First-principles data

With DFT (LDA), we obtain for Ca$_{2}$ScNbO$_{6}$ (#146) a ΔH$_{f}$ of -3.5 eV atom⁻¹.

Calculations on yttrium pentaphosphide (#11) (temperature: 300, bands: hse06, carriers: holes, doping: 19) with AMSET without the carriers' screening of phonons (r²SCAN's bands fitted to HSE06's, with spin-orbit coupling) yield a Fröhlich scattering rate for holes in the pristine material at 300 K of 19.4 per ps and an AMSET thermopower at 300 K for 10¹⁹ cm⁻³ hole doping of 255 μV/K.

With DFT (r2SCAN), we obtain for RbGa$_{3}$Ge$_{3}$Te$_{2}$ (#38) a spin polarization of the current (negative for minority spin) of 0.0 %, a ħω_p (minimum over directions) of 1.00 eV, a maximum plasma frequency over all directions of 3.96 eV, a ρ$_{0λ}$ of 31.2 10⁻¹⁶ Ω m², a minimum ρλ over the transport axes of 18.8 10⁻¹⁶ Ω m² and a (ρλ)_max (worst axis) of 266.8 10⁻¹⁶ Ω m².

Calculations on silicon mononitride (#36) with DD-RSH-CAM yield a computed bandgap of 3.2 eV.